When Ti diffusion along the coincidence interface of Rh(111) with Ti-terminated TiN(111) (matched at 16:13 surface cells, rotated by 13.9°, TiN strained by -0.4% and -0.4%) is calculated with PBEsol (remark: the same calculation in r2SCAN missed its lab check; an idealized interface; metastable, as the host can rebuild around the defect), the excess energy of the Ti_Rh–V_Rh defect complex over the most favorable Ti state there is 1.53 eV.